First-principles data

rutile SnO2 (space group P42/mnm), Zn on Sn's site, charge +1, spin 3/2, about Cs symmetry, nucleus: Sn with 6 O at 2.03 to 2.07 Å, 4.71 Å from the atom with the most spin, mean of 2 alike by DD-PBE0 on HSE06 geometries (remark: a lower, rearranged state exists; the isotropic part lacks core polarization) -> isotropic ¹¹⁹Sn hyperfine coupling constant A$_{iso}$ 7.31 MHz, anisotropic ¹¹⁹Sn hyperfine coupling constant b (A∥ = a + 2b) 0.11 MHz